Simulation summary

Pr2Sn3Bi (#65), (151) surface plane | r2SCAN meta-GGA | work function Φ: 3.50 eV
HgZn3O4 (#31) | r2SCAN meta-GGA | formation energy: -1.27 eV per atom
indium bismuthide (#129), (001) surface plane | learned potential, on a structure that it relaxed and DFT didn't | O adsorption energy from a machine-learned potential (geometry optimized with that potential, not DFT): 0.80 eV
Sn8Ge15RuO48 (#1) | HSE06 hybrid DFT | calculated bandgap energy: 1.85 eV
HfTa2 (#139) | r2SCAN meta-GGA | volume per atom: 19.5 A^3/atom
SrAu2O4 (#88), helium interstitial defect (He_i) | r2SCAN meta-GGA | M_tot(host cell + one He atom) − M_tot(host cell): 0.00 μB
RbAu2Sb2 (C2/m), (10-1) surface | r2SCAN+rVV10 | work function Φ: 3.78 eV
Sc3SiTe2 (C2/m) | r2SCAN+rVV10 | calculated bandgap energy: 0.00 eV
Hf6CN2 (#162), (311) surface plane | r2SCAN meta-GGA | work function Φ: 3.67 eV
CeAsO3 (#14) | HSE06 hybrid DFT | calculated bandgap energy: 3.67 eV
pyrochlore Dy2Zr2O7 | r2SCAN meta-GGA | rigidity modulus: 99 GPa | E: 251 GPa
kesterite Ag2ZnGeS4 (#82), pair: Ag Zn | a learned potential, in random cells that it relaxed and DFT didn't | E_ord (MLIP energies, cells relaxed with the MLIP and not DFT): 39 meV/atom
ZrTiB4 (P6/mmm), (10-12) surface | r2SCAN+rVV10 | surface energy σ: 3.35 J/m^2
wurtzite cadmium telluride | r2SCAN+rVV10 | calculated density: 5.75 g/cm³ | decomposition energy (negative if stable): -289 meV/atom | cohesive energy (E_coh): 2.41 eV per atom; vs measured: density 5.9 g/cm³ (wurtzite, 300 K); CdTe (β, F-43m): cohesive energy 2.08 eV per atom (298 K)
PuPd8 (I4/mmm) | r2SCAN meta-GGA | volume per atom: 16.0 A^3/atom
Nb3VSe6 (P6322) | r2SCAN meta-GGA (remark: the magnetic order is undecided) | maximum local magnetic moment: 1.97 μB | saturation magnetic polarisation Js: 0.12 T | modulus of the electron spin polarization P(EF): 66 % | energy gain of the FM state over the most stable alternative spin configuration: 1 meV per magnetic atom